orthorhombic Li₃NbO₉Ta₂ (Cmmm) / DFT-PBEsol / formation energy per atom: -2.57 eV/atom
orthorhombic Cs₂Li₄PSb (Pmm2) / DFT-PBEsol / formation energy per atom: -0.55 eV/atom